GeSSe3Zr (Cmc2_1, #36) by rev-vdW-DF2 => hole effective mass m_h* harmonically averaged over directions 0.555 mₑ
AgCu2AlS4 (I-42m), Ni substituting for Al, 1 in 4 by SOGGA11 => substitution energy 2.32 eV